1. aqueous acid attack by H3O⁺ on cluster-modeled InP (In(OH)2(H2O)-PH2) with hydrolytic In-P bond rupture, 3 extra explicit H2O, [etchant] = 1 M, hydrolysis pathway: ωB97M-V/C-PCM//B3LYP-D4 (remark: this method missed its lab check; the change with temperature is unreliable; the metal has fewer neighbors than in many solids, so may react far more easily than its film; the metal may hold too few waters; ωB97M-V's barriers on metals are below measured ones) log10 of the Eyring rate per bond in s⁻¹ (80 °C, 1 mol/L of etchant) -0.3, log10 of the Eyring rate per bond in s⁻¹ (160 °C, 1 mol/L of etchant) 2.3
2. As-on-Ga substitution close to the Al2O3/In0.5Ga0.5As(001) interface, In0.5Ga0.5As cation-terminated, 9.3 Å into the In0.5Ga0.5As from interface 2, the lower cation-terminated (001) face of In0.5Ga0.5As against Al2O3, at a site bonded to 4 As: r2SCAN (remark: one site in one model; the same calculation in HSE06 missed its lab check) effective correlation energy U (charge +1) 0.33 eV, effective correlation energy U (charge 0) 0.86 eV
3. RuSi [Pm-3m], potassium diffusion via vacancies, substituting for Si, as a complex with a vacant Si site: RPBE on r2SCAN geometries (remark: not checked against measurements; activation energies built on it missed their lab check) migration barrier (in all three dimensions) 1.46 eV, top of the highest hop in which the guest moves (above the lowest guest-vacancy pair) 1.19 eV
4. amorphous In-Ga-Zn oxide (In:Ga:Zn = 1:1:4), O atom (bonded to 1 Ga and 3 Zn; 3.06 Å from the defect) at interstitial H (charge -1; as H on metal; nearest metals Zn at 1.6 Å, Zn at 1.8 Å, Zn at 2.7 Å, Zn at 3.0 Å and Ga at 3.1 Å): r2SCAN (remark: such values missed their lab check; a learned potential made the glass; usually not the lowest form at this charge) quadrupole coupling C_Q of ¹⁷O 3.21 MHz, field-gradient asymmetry η 0.61